Simulation summary

## pristine Cu(111), surface Cu atom (bonded to H and 9 Cu; level with the adsorbate-free surface's top heavy atom; one of 3 alike) beside reacted GeH4 (split into GeH3 (on Cu) and H (on Cu)), surface concentration Γ = 1.14 nm⁻²
r2SCAN+rVV10 results
remark: other products may be lower
d(Cu–H): 1.73 Å
smallest bond length d(Cu–Cu): 2.50 Å
longest Cu-Cu bond distance: 2.56 Å